r²SCAN predicts that Ir (fcc) sigma-7 (321)[-111] symmetric tilt grain boundary with Mo solute (0.83 nm² per solute atom) (remark: only its sign was checked against measurements) has a Δ(2γ_int) per solute atom in the Rice-Wang model, solute at its most stable site on either fracture surface (negative = embrittling) of -0.24 eV and a change in ideal work of separation per area, solute in its most stable free-surface site on either side of -0.05 J/m2.
r²SCAN predicts that RhAl (CsCl prototype), Σ5 (310)[001] symmetric tilt GB, Zr on Al site (0.84 nm² per solute atom) (remark: not checked against measurements) has a ΔW_sep per solute atom (Rice-Wang), as-cleaved solute site, negative for embrittlement of 0.24 eV, a change in work of separation per area, solute retained at the site exposed by cleavage of 0.05 J/m2 and an E_seg^FS (substitutional in bulk RhAl → as-cleaved surface site, negative = bound) of -0.96 eV.
RPBE predicts that As at the Mo Σ3 (111) symmetric tilt GB with [1-10] tilt axis (bcc) (0.69 nm² per solute atom) (remark: only its sign in r2SCAN was checked against measurements) has a Δ(2γ_int) per solute atom in the Rice-Wang model, solute at its most stable site on either fracture surface (negative = embrittling) of -1.55 eV.
RPBE gives Ag substituting for Co at the coincidence interface of Si-terminated CoSi2(111) with β-Si3N4(0001) (one solute atom per 0.49 nm², matched at 4:1 surface cells, rotated by 0°, Si3N4 strained by -1.2% and -1.2%) (remark: the same calculation in r2SCAN missed its lab check; an idealized interface, with no sites tried inside the Si3N4; depends on the coverage, as the cell is narrow; the fracture surfaces are metastable) a ΔW_sep per solute atom (Rice-Wang), solute on the CoSi2 fracture surface, negative for embrittlement of -0.47 eV.
RPBE gives W substituting for Al at the coincidence interface of Al-terminated θ-CuAl2(001) with Ta-terminated WC-type TaN(0001) (one solute atom per 1.08 nm², matched at 3:15 surface cells, rotated by 15°, TaN strained by 0.1% and -3.7%) (remark: the same calculation in r2SCAN missed its lab check; an idealized interface, with no sites tried inside the TaN; a lower, rearranged form isn't counted; the conductor would break within itself first; the fracture surfaces are metastable) a ΔW_sep per solute atom (Rice-Wang), solute on the CuAl2 fracture surface, negative for embrittlement of -0.71 eV.
r²SCAN gives Mg at the Rh(111)/α-quartz SiO2(0001) coincidence interface with O-terminated SiO2 (0.81 nm² of interface per solute atom, surface cell ratio 13:4, relative rotation 13.9°, residual SiO2 strain -1.5% / -1.5%) (remark: this method missed its lab check; an idealized interface, with no sites tried inside the SiO2; a lower, rearranged form isn't counted; the host has moments that may be an artifact; the fracture surfaces are metastable; the bare oxygen-rich face may have a lower form) a Rice-Wang strengthening energy per solute atom (positive = strengthening, negative = embrittling), solute remaining on the Rh surface of 2.12 eV and a solute-induced change in work of separation, with the solute on the Rh side after fracture of 0.42 J/m2.
r²SCAN gives Se at the coincidence interface of Cu(111) with bcc Ta(110) (one solute atom per 0.78 nm², matched at 14:10 surface cells, rotated by 10.2°, Ta strained by 3.1% and -2.7%) (remark: this method missed its lab check; an idealized interface, with no sites tried inside the Ta; the conductor would break within itself first) a Rice-Wang strengthening energy per solute atom (positive = strengthening, negative = embrittling), solute remaining on the Cu surface of -1.48 eV and a solute-induced change in work of separation, with the solute on the Cu side after fracture of -0.31 J/m2.
r²SCAN gives substitutional Mn_Ti at the coincidence-site interface of C54-structure TiSi2(001) with WC-structured TaN(0001) terminated by Ta (1 solute per 1.38 nm², 7:19 surface-cell coincidence, twist 4.2°, TaN strain -1.2% and -1.8%, axes set so that a < b < c) (remark: this method missed its lab check; an idealized interface, with no sites tried inside the TaN; the host has moments that may be an artifact; the conductor would break within itself first) a ΔW_sep per solute atom (Rice-Wang), solute on the TaN fracture surface, negative for embrittlement of 0.51 eV and a change in ideal work of separation per unit area on solute segregation, solute remaining on the TaN surface of 0.06 J/m2.
GGA-PBEsol gives argon at the Σ5 (310)[001] symmetric tilt grain boundary in fcc copper (0.81 nm² per solute atom) (remark: only its sign in r2SCAN was checked against measurements) a Δ(2γ_int) per solute atom in the Rice-Wang model, solute at its most stable site on either fracture surface (negative = embrittling) of -4.23 eV.
GGA-PBEsol predicts that Mo at the coincidence interface of Ir(111) with Ti-terminated TiN(111) (one solute atom per 1.02 nm², matched at 16:13 surface cells, rotated by 13.9°, TiN strained by 0.8% and 0.8%) (remark: the same calculation in r2SCAN missed its lab check; an idealized interface, with no sites tried inside the TiN; the conductor would break within itself first) has a ΔW_sep per solute atom (Rice-Wang), solute on the TiN fracture surface, negative for embrittlement of 3.29 eV.
GGA-PBEsol predicts that the RuAl(110)/O-terminated α-quartz SiO2(0001) coincidence interface with Cl substituted on Al sites (1.26 nm² of interface per solute atom, surface cell ratio 10:6, relative rotation 0°, residual SiO2 strain 1.1% / -1%) (remark: the same calculation in r2SCAN missed its lab check; an idealized interface, with no sites tried inside the SiO2; the partner has distorted; the interface was relaxed in a higher electronic state; a lower, rearranged form isn't counted; the conductor would break within itself first; the fracture surfaces are metastable; the bare oxygen-rich face may have a lower form) has a ΔW_sep per solute atom (Rice-Wang), solute on the RuAl fracture surface, negative for embrittlement of -1.45 eV.
RPBE predicts that Co substituting for Al at the coincidence interface of RuAl(110) with Si-terminated 3C-SiC(111) (one solute atom per 1.64 nm², matched at 13:20 surface cells, rotated by 16.1°, SiC strained by 0.8% and -1.3%) (remark: the same calculation in r2SCAN missed its lab check; an idealized interface, with no sites tried inside the SiC) has a ΔW_sep per solute atom (Rice-Wang), solute on the RuAl fracture surface, negative for embrittlement of 0.71 eV.
RPBE predicts that W Σ5 (001) twist GB (bcc) with C (1.00 nm² per solute atom) (remark: only its sign in r2SCAN was checked against measurements) has a Δ(2γ_int) per solute atom in the Rice-Wang model, solute at its most stable site on either fracture surface (negative = embrittling) of -0.06 eV.
r²SCAN gives interstitial B at the coincidence interface of C54 TiSi2(001) with N-terminated TiN(111) (one solute atom per 1.38 nm², matched at 7:19 surface cells, rotated by 4.2°, TiN strained by -3.1% and -3.6%, with a the shortest axis and c the longest) (remark: this method missed its lab check; an idealized interface, with no sites tried inside the TiN; may depend strongly on the coverage; the host has moments that may be an artifact; the conductor would break within itself first; the fracture surfaces are metastable) a ΔW_sep per solute atom (Rice-Wang), solute on the TiN fracture surface, negative for embrittlement of -2.55 eV and a change in ideal work of separation per unit area on solute segregation, solute remaining on the TiN surface of -0.30 J/m2.
RPBE gives F at the (10-13)[1-210] symmetric tilt grain boundary in hcp Ru (one solute atom per 0.67 nm²) (remark: only its sign in r2SCAN was checked against measurements) a ΔW_sep per solute atom (Rice-Wang), as-cleaved solute site, negative for embrittlement of -3.20 eV.
GGA-PBEsol gives Ti at the Ir(111)/bcc Ta(110) coincidence interface (1 solute per 0.77 nm², 6:5 surface unit cell match, twist angle 19.5°, Ta strain 0.8% and -1.3%) (remark: the same calculation in r2SCAN missed its lab check; an idealized interface, with no sites tried inside the Ta; the conductor would break within itself first) a Rice-Wang strengthening energy per solute atom (positive = strengthening, negative = embrittling), solute remaining on the Ta surface of 3.25 eV.
r²SCAN predicts that interstitial O at the (114)[1-10] symmetric tilt grain boundary in C11b WSi2 (0.82 nm² per solute atom) (remark: not checked against measurements) has a Δ(2γ_int) per solute atom in the Rice-Wang model, solute at its most stable site on either fracture surface (negative = embrittling) of -2.32 eV and a change in ideal work of separation per area, solute in its most stable free-surface site on either side of -0.46 J/m2.
r²SCAN gives Ga at the Mo/TiN coincidence phase boundary, (110) plane of Mo against the Ti-terminated (111) plane of TiN (0.98 nm² of interface per solute atom, surface cell ratio 14:13, relative rotation 0.8°, residual TiN strain 0.2% / -2.7%) (remark: this method missed its lab check; an idealized interface, with no sites tried inside the TiN) a Rice-Wang strengthening energy per solute atom (positive = strengthening, negative = embrittling), solute remaining on the Mo surface of -0.81 eV and a solute-induced change in work of separation, with the solute on the Mo side after fracture of -0.13 J/m2.
r²SCAN predicts that interstitial C at the RhAl(110)/O-terminated α-quartz SiO2(0001) interface (1.25 nm² of interface per solute atom, surface cell ratio 10:6, relative rotation 0°, residual SiO2 strain 0.9% / -1.1%) (remark: this method missed its lab check; an idealized interface, with no sites tried inside the SiO2; the partner has distorted; the conductor would break within itself first; the fracture surfaces are metastable; the bare oxygen-rich face may have a lower form) has a ΔW_sep per solute atom (Rice-Wang), solute on the RhAl fracture surface, negative for embrittlement of 0.23 eV.
RPBE gives aluminum at the coincidence-lattice interface between Ru(0001) and the O-terminated (0001) face of α-quartz SiO2 (0.82 nm² of interface per solute atom, surface cell ratio 13:4, relative rotation 13.9°, residual SiO2 strain -0.9% / -0.9%) (remark: the same calculation in r2SCAN missed its lab check; an idealized interface, with no sites tried inside the SiO2; may depend strongly on the coverage; the fracture surfaces are metastable; the bare oxygen-rich face may have a lower form) a Rice-Wang strengthening energy per solute atom (positive = strengthening, negative = embrittling), solute remaining on the Ru surface of 1.46 eV.
RPBE gives NiSi (MnP prototype), (011) twin boundary, N interstitial (0.66 nm² per solute atom) (remark: not checked against measurements) a Δ(2γ_int) per solute atom in the Rice-Wang model, solute at its most stable site on either fracture surface (negative = embrittling) of -1.48 eV.
RPBE gives aluminum at the coherent heterophase boundary joining the (111) plane of iridium to the (0001) plane of ruthenium (1 solute per 0.77 nm², 1:1 surface unit cell match, twist angle 0°, Ru strain 0.5% and 0.5%) (remark: the same calculation in r2SCAN missed its lab check; an idealized interface, with no sites tried inside the Ru; the conductor would break within itself first) a Rice-Wang strengthening energy per solute atom (positive = strengthening, negative = embrittling), solute remaining on the Ir surface of -0.34 eV.
RPBE predicts that Si at the Ir(111)/Ti(0001) coincidence interface (1 solute per 1.02 nm², 16:13 surface unit cell match, twist angle 13.9°, Ti strain 2.7% and 2.7%) (remark: the same calculation in r2SCAN missed its lab check; an idealized interface, with no sites tried inside the Ti; the interface's composition is only metastable; a lower structure may exist; the conductor would break within itself first) has a Rice-Wang strengthening energy per solute atom (positive = strengthening, negative = embrittling), solute remaining on the Ti surface of 0.16 eV.
RPBE gives Ru replacing Si at the Σ5 (310) symmetric tilt boundary about [001] in fluorite-structured CoSi2 (0.89 nm² per solute atom) (remark: not checked against measurements; the host has moments that may be an artifact; the fracture surfaces are metastable) a Δ(2γ_int) per solute atom in the Rice-Wang model, solute at its most stable site on either fracture surface (negative = embrittling) of -0.90 eV.